Formula	Symmetry	Method	Remark	Magnetic moment [μB/atom]	experiment
YbNaP$_{2}$S$_{6}$	P-1, #2	DFT (PBEsol)	-	0.09	-
A15 GaCr$_{3}$	-	r2SCAN+rVV10	in its own antiferromagnetic order	0.00	-
tetragonal spinel manganese(II,III) oxide	-	r2SCAN meta-GGA	in its own antiferromagnetic order	0.00	saturation moment per atom = 0.264 μB (body-centred tetragonal)
dwornikite (NiSO$_{4}$·H$_{2}$O)	-	r2SCAN+U	in its own antiferromagnetic order	0.00	-